Simulation summary

Crystal, Symmetry, Case, Theory, Remark, Result
tetragonal Hf2Ir2Co2InGa, P-4m2, -, DFT-r2SCAN, -, DOS within ~0.2 eV of E_F 0.586 states/eV per atom
tetragonal TaPdNi2, P4/mmm, -, MS1, -, DOS within ~0.2 eV of E_F 1.049 states/eV per atom; average Fermi velocity 2.325 10⁵ m/s
simple cubic Bi, Pm-3m, -, DFT-HSE06, -, DOS within ~0.2 eV of E_F 0.476 states/eV per atom; average Fermi velocity 19.39 10⁵ m/s
trigonal BaLaPd2P2, P-3m1, -, MS2, -, DOS within ~0.2 eV of E_F 0.256 states/eV per atom
rhombohedral Co3Pt2Fe3, R-3m, -, DFT-r2SCAN, -, DOS within ~0.2 eV of E_F 0.656 states/eV per atom; DOS spin polarization near E_F -57.74 %; largest local spin magnetic moment μ_spin 3.174 μB
Mo2Sn2C, P63/mmc, -, AM05, -, DOS within ~0.2 eV of E_F 0.506 states/eV per atom
MoTiCSi, R3m, at 3 GPa, TPSS, -, DOS within ~0.2 eV of E_F 0.767 states/eV per atom; average Fermi velocity 3.450 10⁵ m/s
rhombohedral TiTaCo3Ni, R3m, -, DFT-r2SCAN, doubtful, DOS within ~0.2 eV of E_F 1.047 states/eV per atom; DOS spin polarization near E_F -20.85 %; largest local spin magnetic moment μ_spin 1.501 μB
tetragonal Pd5SnPb, P4/mmm, -, DFT-PBEsol, -, DOS within ~0.2 eV of E_F 0.234 states/eV per atom
trigonal VTaSiC3, P3m1, +0.5% strain applied along the [1-100] axis, optB88-vdW, -, DOS within ~0.2 eV of E_F 0.471 states/eV per atom
trigonal LiYbAg2P2, P-3m1, -, DFT-r2SCAN, -, DOS within ~0.2 eV of E_F 0.967 states/eV per atom; Hill-averaged shear modulus G_H 31.92 GPa; E_Hill 84.01 GPa; stiffness matrix element C11 154.7 GPa; stiffness matrix element C12 64.40 GPa; stiffness matrix element C13 39.11 GPa
monoclinic Ti4Mo3, C2/m, +3% biaxial (100) strain at constant perpendicular cell length, DFT-PBEsol, "doubtful: the average over energy may be far from the value at the Fermi level itself, and can even change the other way", DOS within ~0.2 eV of E_F 1.390 states/eV per atom